DFT results

r2SCAN+rVV10 gives C22H42N4NiO6 (space group P-1, No. 2) a number of electrons in occupied 2p states per C atom of 2.8, a VBM-referenced center of mass of the occupied C 2p partial DOS of -6.12 eV, a number of electrons in occupied 2p states per O atom of 4.8 and a VBM-referenced center of mass of the occupied O 2p partial DOS of -4.95 eV.

r²SCAN gives CsAc(CO3)2 (space group C2/c) a Cs-site Vzz of -3.50 ×10²¹ V/m², an asymmetry parameter η of the Cs EFG tensor of 0.80, an absolute value of eQV_zz/h at the cesium nucleus of 0.291 MHz, a highest Cs NQR frequency of 0.058 MHz, an Ac-site Vzz of -14.2 ×10²¹ V/m² and an asymmetry parameter η of the Ac EFG tensor of 0.83.

r²SCAN predicts that Hf3Cu8 (space group Pnma) has an unscreened Drude ħω_p of 1.90 eV, a minimum unscreened ħω_p over polarizations of 1.84 eV, a first (lowest) plasmon energy of 14.56 eV, a plasmonic figure of merit −ε′/ε″ at 633 nm of 0.37, an opaque-surface solar absorptance α_sol of 36 % and a T_lum (film thickness 10 nm) of 25 %.

r²SCAN gives FeAsP (space group Pmn2_1, No. 31) a stiffness coefficient c44 of 184 GPa, a stiffness coefficient c55 of 99.3 GPa and a stiffness coefficient c66 of 177 GPa.